DFT results

With r2SCAN, we obtain for CaGeTe2 in R-3m a density of 5.10 g/cm³, an energy above competing phases of 108 meV/atom and a cohesive energy of 3.51 eV/atom.
With r2SCAN, we obtain for cubic Laves phase HfMo2 a shear modulus of 71 GPa and a Young's modulus of 192 GPa.